formula; space group; system; method; remark; result; expt.
CaPbCu4O6 (calcium lead copper oxide); Pmm2; -; r²SCAN; -; average volume per atom 13.1 Å³ per atom; -
MoSTe; P63mc; -; r2SCAN+D3(BJ); -; average volume per atom 21.1 Å³ per atom; -
Mo4IrRhCu2; P4/mmm; -; r²SCAN; -; density of states within about 0.2 eV of the Fermi energy 1.063 states/eV per atom; -
KScIn2Br6 (potassium scandium indium bromide); R3; -; OFR2; doubtful; electron band mass 2.94 m₀; -
U-V compound UV2; Fd-3m; +1.5% uniaxial deformation along [001]; r²SCAN; -; average volume per atom 16.1 Å³ per atom; -
Co2Pd2Ni3; Cm; +4.5% shear strain between [010] and [100]; OFR2; -; magnetic moment per atom 0.91 μB/atom; -
Mg2CdS2Te; Cmc21; +1.5% (001) biaxial strain; r²SCAN; -; average volume per atom 26.9 Å³ per atom; -
Mn-Fe-Pt compound Mn3FePt4; P4/mmm; -; rVV10; "not the ground state; without LO-TO splitting"; highest optical phonon frequency at Γ 249 cm⁻¹; -
La6SbBi5; C2/m; -0.75% uniaxial deformation along [100]; MACE-MPA-0 (machine-learned potential); -; "strain energy per atom 0.421 meV/atom; axial stress under uniaxial loading (tensile positive) -0.487 GPa"; -
corundum-type In2O3; -; sheared by +2.25% between the [0001] and [1-100] axes; GLLB-SC; -; calculated Eg 2.99 eV; unstrained In2O3 (corundum (α), R-3c): optical gap 3.7 eV
Ir-Pt-Ni-Al compound Ir2Pt2Ni3Al7; P4/mmm; -; MACE-MPA-0 (machine-learned potential); -; "GH 67.15 GPa; VRH Young's modulus 181.4 GPa; elastic stiffness coefficient c11 290.4 GPa; elastic stiffness coefficient c12 145.3 GPa; elastic stiffness coefficient c13 185.1 GPa; elastic stiffness coefficient c33 219.7 GPa"; -
Zr2Fe8SiGe3; Amm2; ferromagnetic order; GGA-PBEsol; -; magnetic moment per atom 0.50 μB/atom; -